Calculated properties

CsFeCrO4 in P63 | DFT (PBE) | formation energy -1.75 eV per atom
rhombohedral SrNi12Si6 in R-3m, no. 166 | DFT (PBE) | magnetic moment 0.00 μB per atom
orthorhombic Cs2Ga2GeSb4 in Ibam, no. 72 | r2SCAN meta-GGA | density 4.91 g/cm³ | energy above competing phases 40 meV/atom | cohesive energy 2.70 eV/atom
LiMnNiSi in P4/nmm | r2SCAN meta-GGA | magnetic moment 0.00 μB per atom
cubic Rb2NaTlF6 in Fm-3m, no. 225 | r2SCAN meta-GGA | formation energy -2.67 eV per atom
Si2P3H5 in R3 | HSE06 hybrid DFT | calculated band gap 4.26 eV
monoclinic rhodium vanadate (RhVO4) in P2_1, no. 4, gap: HSE06, wavelength: 589, thickness: 500 | r²SCAN with independent particles and HSE06's gap | electronic permittivity by independent particles 11.25
monoclinic europium(II) carbonate (EuCO3) in P2_1/m, no. 11 | r²SCAN+rVV10 | volume 12.8 Å³ per atom
tetragonal GdAu2 in I4/mmm, no. 139 | r2SCAN meta-GGA | density 14.23 g/cm³ | energy above competing phases -65 meV/atom | cohesive energy 4.47 eV/atom | states at Fermi level 0.40 per eV per atom
BaFe2Se4 in I-4 | r²SCAN+rVV10 | magnetic moment 0.00 μB per atom
CoWCl5 in R3m | r²SCAN+U+rVV10 | magnetic moment 0.00 μB per atom
rhombohedral magnesium orthotellurate (Mg3TeO6) in R-3, no. 148 | r2SCAN meta-GGA | density 4.47 g/cm³ | energy above competing phases -49 meV/atom | cohesive energy 4.78 eV/atom; vs experiment: density 4.45 g/cm³ (single crystal, X-ray density, X-ray diffraction)
tetragonal cesium tetrabromopalladate(II) (Cs2PdBr4) in P4/mmm, no. 123 | HSEsol | magnetic moment 0.00 μB per atom
monoclinic Li4Pt5O12 in C2/c, no. 15 | r2SCAN meta-GGA | calculated least direct gap 1.36 eV
Sc2Mn3Rh in P63/mmc | r2SCAN meta-GGA | formation energy -0.39 eV per atom
orthorhombic K2NaGaP2 in Ibam, no. 72 | r²SCAN+rVV10 | shear modulus 18 GPa | Young's modulus 44 GPa